compound, space group, case, functional, remark, result
Ti₂N₂O, Cmc2₁, -1.5% biaxial strain in the (010) plane, DFT-PBEsol, -, m_e* 0.86 m₀
TaSbV2O10, P4, -, RPBE, doubtful, hole effective mass (harmonic mean over directions) 2.166 m₀
strontium zirconium titanium oxide (Sr₂ZrTiO₆), P4/mbm, -, MACE-MPA-0 (machine-learned potential), -, maximum zone-centre phonon frequency ω_max of the modelled cell 794.7 cm-1; total energy with respect to the I4/m-ordered phase -0.474 meV/atom
barium ruthenium titanium oxide (Ba₂RuTiO₆), P4/mmm, -, DFT-PBEsol, without LO-TO splitting, highest Γ-point phonon frequency 659 cm-1